Co3 Pd1 V12 in #202 / DFT (r2SCAN) / formation energy -0.16 eV per atom
Al4 Fe3 in #12 / PET-OMat-S (machine-learned potential) / formation energy -0.32 eV per atom
Ba2 Ge1 Sn1 in #38 / DFT (PBEsol) / formation energy -0.69 eV per atom
Na2Sc2Ti3SnO12 in R3 / DFT (PBEsol) / formation energy -2.86 eV per atom
Ta3NbRu2 in Amm2 / MACE-MPA-0 (machine-learned potential) / formation energy -0.28 eV per atom
Ge1 Ni4 Si3 in #31 / DFT (PBEsol) / formation energy -0.53 eV per atom
Ag1 Br6 Cs2 Cu1 in #139 / SG4 / formation energy -0.98 eV per atom
Au4 In1 Si3 Sr2 in #115 / DFT (PBEsol) / formation energy -0.54 eV per atom
Ag7 Cu2 in #164 / SevenNet-l3i5 (machine-learned potential) / formation energy 0.05 eV per atom
Cl2 H1 La1 in #160 / rVV10 / formation energy -2.02 eV per atom
Ge6 Mg1 Rh4 in #121 / DFT (r2SCAN) / formation energy -0.46 eV per atom
Ag6 Ni1 Zn1 in #123 / DFT (PBEsol) / formation energy 0.06 eV per atom